Calculated properties

1. amorphous InGaZnO4 of low density (4.75 g/cm³), O atom (of a hydroxyl; neighbours Zn at 2.12 Å (which has 4 O), Zn at 2.13 Å (4 O), In at 2.21 Å (6 O); H at 0.996 Å; 1.0 Å from the defect) at interstitial H (charge +1; as a hydroxyl; nearest metals Zn at 2.5 Å, In at 2.6 Å, Zn at 2.6 Å, In at 2.8 Å and In at 3.0 Å): HSE06 on r2SCAN geometries (remark: such values missed their lab check; a learned potential made the glass) ¹⁷O NMR quadrupolar coupling parameter C_Q -4.49 MHz, electric field gradient asymmetry parameter 0.68